Simulation summary

## V3Te (No. 223)
WC results
heat of formation: -0.1 eV atom⁻¹

## PdAu2 (No. 166)
MS-PBEl results
remark: doubtful: it includes the strain energy of another functional's geometry
heat of formation: 0.0 eV atom⁻¹

## Mn2CoNi (No. 12)
BLYP results
remark: doubtful: it includes the strain energy of another functional's geometry
heat of formation: 0.1 eV atom⁻¹

## TiSnS3Se (No. 156)
vdW-DF-cx results
remark: doubtful: it includes the strain energy of another functional's geometry
heat of formation: -0.9 eV atom⁻¹

## Li12TaBi3O16 (No. 160)
r2SCAN results
heat of formation: -1.9 eV atom⁻¹

## Sr2La2MgIn3 (No. 160)
vdW-DF-cx results
remark: doubtful: it includes the strain energy of another functional's geometry
heat of formation: -0.4 eV atom⁻¹

## Au4Ag3In2 (No. 12)
HSE06 results
heat of formation: -0.1 eV atom⁻¹

## LiCl2 (P-1)
BLYP+D3 results
remark: doubtful: it includes the strain energy of another functional's geometry
heat of formation: -1.5 eV atom⁻¹